Calculated properties

Compound, Method, Remark, Result
tetragonal Ba2SnO4(001)/hexagonal MoTe2(0001) stack, r2SCAN+rVV10, -, work per unit area to separate the interface into two free surfaces 0.389 J m⁻²; shortest film–substrate distance 3.58 Å; interface dipole Δ -0.598 eV
"tetragonal HfO2(100)/tetragonal AlGaAs2(100) [zincblende (110)] stack, lattice match 2", r2SCAN+rVV10, -, work per unit area to separate the interface into two free surfaces 1.25 J m⁻²; shortest film–substrate distance 1.71 Å; interface dipole Δ -1.71 eV
fcc Al(100)/cubic ZnSe2(100) stack, r2SCAN+rVV10, this method failed a lab check: work of separation, work per unit area to separate the interface into two free surfaces 1.61 J m⁻²
tetragonal InGaP2(001) [zincblende (100)]/Ruddlesden-Popper Ca3Ti2O7(100) stack, r2SCAN+rVV10, -, work per unit area to separate the interface into two free surfaces 1.24 J m⁻²; shortest film–substrate distance 1.90 Å; interface dipole Δ 2.53 eV